## wurtzite AlN (P63mc), O on N's site next to Zr on Al's site, charge -1, spin 1/2, about Cs symmetry, nucleus: Al with 4 N at 1.88 to 1.90 Å, 5.32 Å from the atom with the most spin, mean of 2 alike
HSE06 results
remark: the isotropic part lacks core polarization
²⁷Al principal hyperfine constant A_ii (smallest in magnitude): 13.3 MHz
intermediate-magnitude principal value of the ²⁷Al hyperfine tensor: 13.3 MHz
²⁷Al principal hyperfine constant A_ii (largest in magnitude): 15.9 MHz